We ran r2SCAN on the (100) facet of SrPt<sub>2</sub> (space group Fd-3m, #227) (outermost layer half a plane of Sr, subsurface 2 Pt) and found that its work function is 3.0 eV. We ran r2SCAN on the (010) facet of Fe<sub>11</sub>Si (space group Cmmm, #65) (outermost layer 4 Fe, subsurface 4 Fe) and found that its work function is 4.9 eV. When the (11-2) facet of Y<sub>5</sub>Ir<sub>2</sub>O<sub>12</sub> (space group C2/m, #12) (outermost layer O, subsurface IrO<sub>4</sub>) is calculated with r2SCAN, the work function is 4.6 eV. We ran r2SCAN on the (10-11) facet of Chevrel-phase Mo<sub>3</sub>Se<sub>4</sub> (outermost layer Se, subsurface Se and Mo) and found that its work function is 5.3 eV. When the (110) facet of Nb<sub>6</sub>RhPd (space group Pm-3, #200) (outermost layer half a plane of Nb, subsurface 2 Nb and 2 Nb) is calculated with r2SCAN, the work function is 3.8 eV. When the (001) facet of CaV<sub>4</sub>O<sub>10</sub> (space group Pmm2, #25) (outermost layer 2 O, subsurface Ca) is calculated with r2SCAN, the work function is 4.5 eV. When the (110) facet of ZrTiBi (space group I4/mmm, #139) (outermost layer Ti, subsurface ZrBi) is calculated with r2SCAN, the work function is 3.4 eV. We ran r2SCAN on the (21-30) facet of Ba<sub>5</sub>Mg<sub>18</sub>Si<sub>13</sub> (space group P-62m, #189) (outermost layer BaSi, subsurface BaMg) and found that its work function is 2.9 eV. When the (100) facet of ErPdSn (space group Pnma, #62) (outermost layer Er, subsurface PdSn) is calculated with r2SCAN, the work function is 2.8 eV. We ran r2SCAN on the (100) facet of Ca<sub>3</sub>Zn<sub>8</sub> (space group Immm, #71) (outermost layer Ca<sub>3</sub>Zn<sub>8</sub>, subsurface Ca<sub>3</sub>Zn<sub>8</sub>) and found that its work function is 3.3 eV. We ran r2SCAN on the (110) surface of Ba3Nb5O15 (space group P4/mbm) (ending in half a plane of Ba over O) and found that its work function is 2.4 eV. When the (11-21) surface of Zr3RhPd2Al3 (space group P-62m) (ending in RhAl over Zr) is calculated with r2SCAN, the work function is 4.4 eV. We ran r2SCAN on the (111) surface of D03 Ta3W (space group Fm-3m) (ending in half a plane of Ta over Ta and W) and found that its work function is 3.9 eV. When the (10-14) facet of InSbSe<sub>2</sub> (space group R-3m, #166) (outermost layer InSbSe<sub>2</sub>, subsurface InSbSe<sub>2</sub>) is calculated with r2SCAN+rVV10, the work function is 4.0 eV. We ran r2SCAN on the (101) facet of Mg<sub>4</sub>Ag<sub>3</sub> (space group I4/mmm, #139) (outermost layer Ag, subsurface Ag and Ag) and found that its work function is 4.1 eV. When the (100) facet of B2 RhGa (outermost layer half a plane of Ga, subsurface Rh) is calculated with r2SCAN, the work function is 4.4 eV. We ran r2SCAN on the (101) facet of LaRu<sub>2</sub>Al<sub>2</sub>B (space group P4/mmm, #123) (outermost layer Al, subsurface LaRu) and found that its work function is 3.7 eV. When the (110) facet of Zr<sub>5</sub>Ni<sub>4</sub>Al (space group P4/m, #83) (outermost layer half a plane of ZrAl, subsurface Zr) is calculated with r2SCAN, the work function is 3.8 eV. When the (0001) facet of La<sub>3</sub>HfBi<sub>5</sub> (space group P6<sub>3</sub>/mcm, #193) (outermost layer half a plane of HfBi<sub>2</sub>, subsurface La<sub>3</sub>Bi<sub>3</sub>) is calculated with r2SCAN+rVV10, the work function is 3.7 eV. We ran r2SCAN on the (10-110) facet of Zr<sub>5</sub>C<sub>3</sub>N<sub>2</sub> (space group R-3m, #166) (outermost layer Zr<sub>5</sub>C<sub>3</sub>N<sub>2</sub>, subsurface Zr<sub>5</sub>C<sub>3</sub>N<sub>2</sub>) and found that its work function is 2.9 eV. When the (111) facet of Ti<sub>6</sub>Ni<sub>7</sub>Al<sub>16</sub> (space group Fm-3m, #225) (outermost layer 3 Al, subsurface Ni<sub>4</sub>Al<sub>2</sub>) is calculated with r2SCAN, the work function is 4.5 eV. When the (031) surface of Y3MgRuIr2Zn2 (space group Amm2) (ending in half a plane of Zn over Y) is calculated with r2SCAN, the work function is 2.9 eV. When the (001) surface of LaFe2AsN (space group Cmcm) (ending in LaAs over Fe) is calculated with r2SCAN, the work function is 2.9 eV. When the (10-11) facet of Ti<sub>5</sub>C<sub>4</sub>N (space group R-3m, #166) (outermost layer half a plane of C, subsurface Ti, C, Ti, C, Ti and C) is calculated with r2SCAN, the work function is 4.3 eV. We ran r2SCAN on the (01-11) facet of RhCu<sub>2</sub> (space group P-3m1, #164) (outermost layer RhCu<sub>2</sub>, subsurface RhCu<sub>2</sub>) and found that its work function is 4.9 eV. When the (001) facet of LuPd<sub>2</sub>Si<sub>2</sub> (space group I4/mmm, #139) (outermost layer half a plane of Si, subsurface 2 Pd) is calculated with r2SCAN, the work function is 4.7 eV. When the (11-2) facet of La<sub>5</sub>Ti<sub>2</sub>O<sub>12</sub> (space group C2/m, #12) (outermost layer O, subsurface TiO<sub>4</sub>, O and 5 La) is calculated with r2SCAN, the work function is 5.6 eV. We ran r2SCAN on the (104) facet of MnFe<sub>3</sub>Si<sub>8</sub> (space group P4/mmm, #123) (outermost layer 4 Si, subsurface MnFe<sub>3</sub>) and found that its work function is 4.5 eV. We ran r2SCAN on the (101) facet of Sc<sub>2</sub>Mg<sub>2</sub>AgAu<sub>2</sub>Zn (space group P-4m2, #115) (outermost layer 2 Mg, subsurface 2 Au) and found that its work function is 3.5 eV. When the (110) surface of Y2Fe3Si5 (space group P4/mnc) (ending in Y over Si) is calculated with r2SCAN, the work function is 3.4 eV. We ran r2SCAN on the (100) facet of NdNiGa<sub>2</sub> (space group Cmmm, #65) (outermost layer NdNiGa<sub>2</sub>, subsurface NdNiGa<sub>2</sub>) and found that its work function is 4.0 eV. When the (20-1) facet of La<sub>3</sub>Co<sub>2</sub>Ga<sub>3</sub> (space group C2/m, #12) (outermost layer half a plane of La, subsurface LaGa) is calculated with r2SCAN, the work function is 2.5 eV.